We ran r²SCAN+rVV10 shifted to the HSE06 gap on Er6NiI10 (P-1, No. 2) and found that its long-wavelength limit of the optical refractive index n_∞ is 2.68, its high-frequency relative permittivity is 7.20, its real refractive index (589 nm) is 1.97, its double refraction at long wavelengths is 0.120, its birefringence Δn at 589 nm is 0.248 and its photon energy hν at the 1 per micron onset of direct absorption is 1.16 eV.

We ran r2SCAN on Na3Mg2OsO6 (C2/m, No. 12) and found that its electron effective mass m_e* at 2° from a is 2.2 m_0, its electron effective mass along the b axis is 26 m_0 and its electron effective mass in a direction tilted 2 degrees from the perpendicular to the ab plane is 32 m_0.

When Rb2YbMgSb2 (P-4m2) is calculated with r²SCAN+rVV10, the hull distance is 0.0 meV/atom, the crystal binding energy relative to isolated atoms is 2.72 eV per atom, the calculated density is 4.67 g/cc and the formation energy E_f calculated with spin–orbit coupling (SOC) is -0.829 eV per atom.

When Ba4Mn3ScO12 (R-3m, No. 166) is calculated with r²SCAN+U, the O 2p orbital occupancy per atom is 5.1 and the occupied O 2p band centre relative to E_F is -2.02 eV.

When Sr3Rh2O7 (I4/mmm) is calculated with r2SCAN, the net magnetization is 0.18 μB per atom.

We ran r2SCAN on Bi2Ta3S6 (P63/mcm, No. 193) and found that its shear modulus μ is 28.1 GPa, its E is 75.1 GPa, its Poisson's coefficient ν is 0.34, its calculated density is 7.68 g/cc, its bulk modulus B is 75.8 GPa and its universal elastic anisotropy (A_U) is 6.1.

We ran r2SCAN on Y2Ru2Si (C2/c, No. 15) and found that its absorptive part of the interband relative permittivity at 3 eV is 17 and its absorptive part of the interband relative permittivity at 5 eV is 7.4.

We ran r2SCAN on Mg4NiIn (C2/c, No. 15) and found that its reflection dip wavelength λ_dip is 600 nm and its reflectance at the dip is 70 %.